{"compound": "Ir in place of one Mo atom 4.6 Å below the Si-terminated hexagonal MoSi2(10-11) surface", "method": "rev-vdW-DF2", "height of Ir above the clean surface's top atoms [Å]": -4.64, "displacement of Ir from the lattice site [Å]": 0.10, "distance from Ir to the nearest Si [Å]": 2.56, "distance from Ir to the nearest Mo [Å]": 3.10, "Bader charge of Ir [e]": -1.15, "largest displacement of a host atom [Å]": 0.13}